Simulation summary

We ran PBE on RbAg3Br4 in Pm-3m and found that its electron effective mass m* is 0.22 mₑ. We ran LDA on Tl₃TaO₄ in I4̄3m and found that its electron effective mass m* is 0.46 mₑ. When zinc-blende BAs (-3% biaxial strain in the (001) plane) is calculated with PBE+D3(BJ), the electron effective mass m* is 0.29 mₑ. We ran GFN1-xTB (tight binding) on wurtzite BP in P6₃mc and found that its electron effective mass m* is 0.55 mₑ. Measurements on BP (zincblende, F-43m) find an electron mass of 0.67 m_e (300 K). We ran AM05 on LuScP₂O₈ in I4̄m2 and found that its electron effective mass m* is 2.80 mₑ. When GaAlP₂ in P4̄m2 (+1.2% biaxial strain in the (110) plane) is calculated with r2SCAN, the electron effective mass m* is 0.35 mₑ. When HfSiC₂ in P3m1 is calculated with PBEsol, the electron effective mass m* is 0.33 mₑ. When Mg2SiO4 in Fd-3m (at 7.5 GPa) is calculated with PBEsol, the electron effective mass m* is 0.40 mₑ. When wurtzite BeO is calculated with LDA, the electron effective mass m* is 0.66 mₑ. We ran r²SCAN+D3(BJ) on rutile GeO2 in P42/mnm (at 3 GPa) and found that its electron effective mass m* is 0.26 mₑ. We ran PBEsol on Al₃PAs₂ in P3m1 (+1% biaxial strain in the (10-10) plane) and found that its electron effective mass m* is 0.32 mₑ. We ran r2SCAN on zinc-blende CdS in F-43m (at 4 GPa) and found that its electron effective mass m* is 0.16 mₑ. In the lab, CdS (P63mc) at ambient pressure shows an electron mass of 0.2 m_e (at Γ). We ran LDA (VWN) on antifluorite Li₂Te in Fm3̄m and found that its electron effective mass m* is 0.35 mₑ. When TiSiC₂ in P3m1 (+1.5% uniaxial strain along [11-20]) is calculated with r2SCAN (remark: doubtful: the k-points may have missed a band edge, or a crossing of bands), the electron effective mass m* is 0.30 mₑ. We ran PBEsol on K₂PdC₂ in P3̄m1 (+1% uniaxial strain along [0001]) and found that its electron effective mass m* is 0.38 mₑ. We ran WC on Al₃AsSb₂ in P3m1 (-3% uniaxial strain along [0001]) and found that its electron effective mass m* is 0.11 mₑ.